Ru(0001), with a full layer of H in fcc hollows versus methylated amorphous SiO2 (a model of SiOCH), with 2.8 Si-CH3 and 1.4 OH per nm², initial uptake of bis(ethylcyclopentadienyl)ruthenium after the inhibitor (dimethylamino)trimethylsilane (100 Pa; a full layer wherever it stays), precursor at 10 Pa | transition-state theory on r2SCAN+rVV10 (no better than guessing on published processes) (remark: this method missed its lab check on sticking probabilities; first steps on ideal surfaces, not a film's selectivity; one patch of a glass that a learned potential made; the slab may have a lower form; this approach missed its lab check on selectivity; uptake on H-covered Ru may be too high) | log10 of the uptake rate on H-covered Ru over that on SiOCH (150 °C) 15.6 | log10 of the uptake rate on H-covered Ru over that on SiOCH (250 °C) 11.6 | log10 of the uptake rate on H-covered Ru over that on SiOCH (350 °C) 9.1